Calculated properties

When RaSrI$_4$ [R$\bar{3}$m] is calculated with r2SCAN+rVV10 shifted to the HSE06 gap, the ordinary-ray index of refraction at a wavelength of 589 nm is 1.99 and the RI at 589 nm (along c) is 1.98.
When ScZr$_2$Ru$_5$B$_2$ [P4/mbm] is calculated with r²SCAN, the interband imaginary permittivity ε″ at 0.5 eV is 83, the interband imaginary permittivity ε″ at 0.75 eV is 60, the interband imaginary permittivity ε″ at 1 eV is 32, the interband imaginary permittivity ε″ at 1.25 eV is 26, the interband imaginary permittivity ε″ at 1.5 eV is 19 and the interband imaginary permittivity ε″ at 2 eV is 17.
We ran r²SCAN on SrAgAsO$_4$ [Cmcm] and found that its As–O nearest-neighbor distance is 1.69 Å, its Ag–O nearest-neighbor distance is 2.31 Å and its Sr–O nearest-neighbor distance is 2.48 Å.
When TlAgPuCl$_6$ [P$\bar{3}$1c] is calculated with r2SCAN+U, the total magnetic moment per atom is 0.00 μB/atom.
We ran r2SCAN+rVV10 on NaTaOCl$_4$ [C2] and found that its principal EFG component V$_{zz}$ at the Na site is -0.188 ×10²¹ V/m², its EFG asymmetry (Na) is 0.98, its magnitude of the Na quadrupole coupling constant is 0.472 MHz, its highest NQR transition frequency for Na is 0.271 MHz, its principal EFG component V$_{zz}$ at the Ta site is -58.8 ×10²¹ V/m² and its EFG asymmetry (Ta) is 0.08.
We ran r²SCAN on La2IrPtZn4 [Amm2] and found that its number of 5d electrons per platinum atom in filled states is 9.1, its band center ε_5d − E$_F$ of occupied Pt states is -3.61 eV, its number of 3d electrons per zinc atom in filled states is 10 and its band center ε_3d − E$_F$ of occupied Zn states is -7.24 eV.
We ran r²SCAN on RuPd$_7$ [Fm$\bar{3}$m] and found that its modulus of elasticity in shear is 53.0 GPa, its tensile modulus is 145 GPa, its Poisson's ratio is 0.37, its volumetric mass density is 11.8 g/cm^3, its bulk modulus under hydrostatic loading is 185 GPa and its elastic anisotropy (universal index) is 1.9.
When Ca2MgPt4Zn3 [P-4m2] is calculated with r²SCAN, the average QTAIM atomic volume of Ca is 13.7 Å3, the average QTAIM atomic volume of Mg is 6.0 Å3, the average QTAIM atomic volume of Pt is 27.5 Å3 and the average QTAIM atomic volume of Zn is 14.6 Å3.
When Sc$_3$CoRh$_2$ [P4/mmm] is calculated with r²SCAN, the theoretical band gap E$_g$ is 0.00 eV.
We ran r²SCAN on SrBi$_2$HfO$_6$ [R3] and found that its electron effective mass in the ab plane is 1.2 m0 and its m$_e$* along c is 0.74 m0.
We ran r²SCAN on VMnRuGa [F$\bar{4}$3m] and found that its interband imaginary permittivity ε″ at 3 eV is 21 and its interband imaginary permittivity ε″ at 5 eV is 11.
We ran r²SCAN on La$_3$Ga$_2$Si [Pnma] and found that its La 5d PDOS at E$_F$ (states/eV/La atom) is 0.73, its La 4f PDOS at E$_F$ (states/eV/La atom) is 0.060, its Ga 4s PDOS at E$_F$ (states/eV/Ga atom) is 0.012, its Ga 4p PDOS at E$_F$ (states/eV/Ga atom) is 0.37 and its Si 3p PDOS at E$_F$ (states/eV/Si atom) is 0.14.